DFT results

r2SCAN ΔSCF on r2SCAN+rVV10 geometries gives a surface Co atom (bonded to 7 Si, and to Zr of the adsorbate; 0.4 Å below the adsorbate-free surface's top heavy atom) beside intact adsorbed ZrCl4 on adsorbate-free CoSi₂(111) cut to expose an intact Si-Co-Si sandwich layer (coverage 0.91 per nm²) (remark: its lab check passed, but had no case like this; at best metastable, as a reacted form is lower) a ΔE_B(Co 2p3/2) relative to the substrate line of 0.17 eV, a Co 2p3/2 initial-state shift vs. the substrate line of 0.29 eV and a final-state term of ΔE_B(Co 2p3/2) relative to the substrate peak of -0.12 eV.
RPBE ΔSCF on r2SCAN+rVV10 geometries predicts that a surface Co atom (bonded to 9 Co, and to 2 Si of the adsorbate; 0.1 Å above the adsorbate-free surface's top heavy atom) beside reacted Si2Cl6 (split into Cl3Si2 (on Co) and 3 × Cl (on Co)) on bare Co(0001) (coverage 1.19 per nm²) (remark: its lab check passed, but had no case like this; other products may be lower; about the mean of a spin-split line) has a ΔE_B(Co 2p3/2) relative to the substrate line of 0.03 eV.
RPBE ΔSCF on r2SCAN+rVV10 geometries gives a Co atom (bonded to 5 C and Co) of intact adsorbed dicobalt hexacarbonyl tert-butylacetylene on Ir(111), with a quarter layer of O in fcc hollows (2×2) (coverage 0.98 per nm²) (remark: not checked against measurements; at best metastable, as a reacted form is lower; less sure for a transition metal in a compound) a core-level Co 2p3/2 binding-energy shift (relative to Co bonded to 5 C and Co in gaseous CCTBA, after adding the adsorbate-free surface's work function) of -1.26 eV.
PBEsol ΔSCF on r2SCAN+rVV10 geometries gives a Co atom (bonded to 7 C, and to 2 Al of the surface) of intact adsorbed CoCp(CO)2 on clean RuAl(110) surface (coverage 1.00 per nm²) (remark: not checked against measurements; less sure for a transition metal in a compound) a core-level Co 2p3/2 binding-energy shift (relative to Co bonded to 7 C in gaseous CoCp(CO)2, after adding the adsorbate-free surface's work function) of -2.57 eV.
PBEsol ΔSCF on r2SCAN+rVV10 geometries gives a Co atom (bonded to 6 O) of gaseous tris(acetylacetonato)cobalt (Co(acac)3) (isolated molecule) (remark: functionals disagree widely; less sure for a transition metal in a compound) a core-level Co 2p3/2 binding-energy shift (relative to Co bonded to 7 C in gaseous CoCp(CO)2) of -0.33 eV.
r2SCAN ΔSCF on r2SCAN+rVV10 geometries gives a Co atom (bonded to 7 C) of intact adsorbed CoCp(CO)2 on amorphous Al₂O₃ surface with OH at an areal density of 7.2 nm⁻² (coverage 0.90 per nm²) (remark: not checked against measurements; one small patch, and a learned potential made the glass; the surface is metastable, as it has a lower form; less sure for a transition metal in a compound) a core-level Co 2p3/2 binding-energy shift (relative to Co bonded to 7 C in gaseous CoCp(CO)2) of 0.14 eV, an initial-state part of the Co 2p3/2 shift (relative to Co bonded to 7 C in gaseous CoCp(CO)2) of 0.96 eV and a final-state (screening) part of the Co 2p3/2 shift (relative to Co bonded to 7 C in gaseous CoCp(CO)2) of -0.82 eV.
r2SCAN ΔSCF on r2SCAN+rVV10 geometries gives a Co atom (bonded to 3 C and N, and to Si and Ni of the surface) of intact adsorbed Co(CO)3(NO) on clean NiSi(010) slab (Miller indices referred to the Pnma cell with b shortest) (coverage 0.89 per nm²) (remark: not checked against measurements; the thin slab distorts; the surface is metastable, as it has a lower form; partly dissociated, with a bond stretched by over 18%; a bond of the surface opens; less sure for a transition metal in a compound) a Co 2p3/2 CLS after adding the surface's pre-adsorption work function (ref. Co bonded to N and 3 C in Co(CO)₃(NO) gas) of -3.34 eV, an initial-state part of the Co 2p3/2 shift (relative to Co bonded to N and 3 C in gaseous Co(CO)3(NO), after adding the adsorbate-free surface's work function) of -0.52 eV and a final-state (screening) part of the Co 2p3/2 shift (relative to Co bonded to N and 3 C in gaseous Co(CO)3(NO), after adding the adsorbate-free surface's work function) of -2.82 eV.
HSE06 ΔSCF on r2SCAN+rVV10 geometries predicts that a Co atom (in a molecule with no bond to the surface; bonded to 7 C) of intact adsorbed CoCp(CO)2 on amorphous SiO₂ surface with OH at an areal density of 4.1 nm⁻² (coverage 0.69 per nm²) (remark: not checked against measurements; one small patch, and a learned potential made the glass; the surface is metastable, as it has a lower form; less sure for a transition metal in a compound) has a core-level Co 2p3/2 binding-energy shift (relative to Co bonded to 7 C in gaseous CoCp(CO)2) of -0.18 eV.
PBEsol ΔSCF on r2SCAN+rVV10 geometries predicts that a Co atom (bonded to 7 C, and to 2 Ru of the surface) of intact adsorbed CoCp(CO)2 on bare Ru(0001) (coverage 0.99 per nm²) (remark: not checked against measurements; at best metastable, as a reacted form is lower; less sure for a transition metal in a compound) has a core-level Co 2p3/2 binding-energy shift (relative to Co bonded to 7 C in gaseous CoCp(CO)2, after adding the adsorbate-free surface's work function) of -2.14 eV.